compound & case & theory & remark & result \\
\hline
Ru(0001) slab with an ordered (2×2) overlayer of O adatoms in threefold hcp positions (¼ monolayer) & W atom (in Cl4W; bonded to 4 Cl, and to O and 2 Ru of the surface) of reacted WCl6 (split into Cl4W (on O and Ru) and 2 × Cl (on Ru)), coverage 0.99 × 10¹⁴ cm⁻² & PBEsol ΔSCF on r2SCAN+rVV10 geometries & its lab check passed, but had no case like this; its calibration, in a metal, may not carry over; other products may be lower; less sure for a transition metal in a compound & W 4f7/2 BE (vs. E$_{F}$, one-point calibration to experiment) 32.72 eV \\
aqueous conversion of [MoO3(C6H5O3)(OH)]²⁻ (distorted octahedral, singlet, ligand bound by 1 carbonyl O and 1 phenolic O) to [MoO3(C6H5O3)(OH)(H2O)]²⁻ (octahedral, singlet, ligand bound by 1 phenolic O) & balanced by liquid water; ligand, in any protonation state: maltolate & LC-ωPBE-D3(BJ)/SMD//B3LYP-D4 with no outer waters & not checked against measurements & standard ΔG at 25 °C 19.8 kJ/mol \\
interstitial H near the interfaces of the ZrO$_{2}$/SiO$_{2}$ stack on Si(001) & depth 0.4 Å in the amorphous ZrO$_{2}$, from interface 2 (the first interface between SiO$_{2}$ and ZrO$_{2}$), 1 O neighbours in charge state +1, 2 Zr in charge state -1 & HSE06 & one site in one model & M$_{tot}$ (spin) for charge state +1 0.00 μ_B; d(H–O), shortest bond of the H atom, q = +1 0.974 angstrom; Q(H) from IAO analysis, charge state +1 0.39 e \\
a shorted capacitor of polar (Pca21) Hf0.5Zr0.5O2 (001) between RuAl(110) electrodes & 8 cation planes thick, ordered alloy, CsCl-type RuAl strained to fit the film, abrupt single-domain model, polarization counted from cubic fluorite, with 1/2 O added and 1/2 H added for each outermost cation at its top interface, polarized toward the top interface & TASK on r2SCAN+rVV10 geometries & not checked against measurements & electron barrier shift ΔΦ$_{e}$ at the upper interface (nonstoichiometric minus stoichiometric) 0.13 eV \\